Computed values

- MgCuO2 (space group Cmme), -3% uniaxial strain along [010]: mBEEF calculated energy gap 0.00 eV
- Ag$_{2}$Ga$_{2}$TeSe$_{3}$ (space group C2): evGW0@r2SCAN calculated energy gap 1.32 eV
- BaPbGa$_{2}$Al$_{2}$Se$_{8}$ (space group P422): DFT (PBEsol) calculated energy gap 1.85 eV
- CsBr (space group P63/mmc), started as wurtzite: MS2 calculated energy gap 4.66 eV; vs experiment: CsBr (CsCl type, Pm-3m): band gap = 7.3 eV (mostly low-temperature values)
- K$_{2}$Cd$_{2}$SPo$_{2}$ (space group C2/m): M06-HF calculated energy gap 6.56 eV
- KNaHfF$_{6}$ (space group P312): DD-PBE0 calculated energy gap 13.59 eV
- Sn4SeTe3 (space group P4/mmm): LDA (VWN) calculated energy gap 0.00 eV
- BeZnS$_{2}$ (space group Pmc2$_{1}$): r2SCAN meta-GGA calculated energy gap 3.70 eV
- Si$_{2}$Ge$_{3}$C (space group Imm2), at 20 GPa: DFT-LDA calculated energy gap 0.00 eV
- Mg$_{2}$Pd$_{3}$Sb (space group P$\bar{3}$m1), +2.4% biaxial strain in the (0001) plane, other dimensions held: r2SCAN+SOC calculated energy gap 0.00 eV
- Ag2InAlO2Se2 (space group P1): optPBE-vdW (remark: doubtful: the gap is so narrow that the bands may be crossed or inverted) calculated energy gap 0.12 eV
- Mg$_{2}$Pb$_{3}$S$_{3}$Se$_{2}$ (space group R$\bar{3}$m): M08-HX calculated energy gap 3.09 eV